Simulation summary

Within optB88-vdW//rev-vdW-DF2, AlH(CH3) adspecies on the Al termination of Al3Ti(110) (remark: the same calculation in rev-vdW-DF2 missed its lab check) is found to have a formation energy (against Al(s) and CH4(g)) of -0.26 eV.
A C atom (bonded to H and 2 C) of intact adsorbed Pt(MeCp)Me3 on bare Mo(110) surface (coverage 0.89 per nm²) was studied in r²SCAN+rVV10 (remark: partly dissociated, with a bond stretched by over 18%), where its bond length C-H equals 1.08 Å, its shortest bond length C-C equals 1.40 Å, its longest bond length C-C equals 1.43 Å and its height above the adsorbate-free surface's top heavy atom equals 3.4 Å.
gaseous AsCl2(NHtBu) (name: (tert-butylamino)dichloroarsine) was studied in binary-encounter-Bethe (BEB) theory on Hartree-Fock orbitals with an ωB97M-V threshold (remark: not checked against measurements), where its electron-impact ionization rate coefficient (Maxwellian electrons, kT = 2 eV) equals 4.1e-16 m³/s, its electron-impact ionization rate coefficient (Maxwellian electrons, kT = 3 eV) equals 3.7e-15 m³/s, its electron-impact ionization rate coefficient (Maxwellian electrons, kT = 5 eV) equals 2.6e-14 m³/s and its electron-impact ionization rate coefficient (Maxwellian electrons, kT = 10 eV) equals 1.4e-13 m³/s.
Within PBEsol (partly with r²SCAN force constants) + T-matrix and Boltzmann transport, a carbon-for-oxygen substitution (C_O) in rock-salt MgO (charge -2, no free-carrier scattering, 1e20 defects/cm³) (remark: the same calculation in r2SCAN missed its lab check on dopants that give free carriers) is found to have a mean phonon-defect scattering rate from the mass change alone (2 THz) of 0.0024 ns⁻¹, a mean phonon-defect scattering rate from the mass change alone (3 THz) of 0.011 ns⁻¹, a mean phonon-defect scattering rate from the mass change alone (4 THz) of 0.034 ns⁻¹, a mean phonon-defect scattering rate from the mass change alone (6 THz) of 0.14 ns⁻¹, a mean phonon-defect scattering rate from the mass change alone (8 THz) of 0.20 ns⁻¹ and a mean phonon-defect scattering rate from the mass change alone (12 THz) of 9.5 ns⁻¹.